First-principles data

With r2SCAN with semicore states, we obtain for a Zn atom (bonded to 4 O at 1.97 to 2.05 Å) in amorphous InGaZnO4 (cooled at 3 K/ps) (defect-free, quenched sample 3) (remark: such values missed their lab check; a learned potential made the glass) a ⁶⁷Zn quadrupole coupling constant (C_Q) of -18.7 MHz.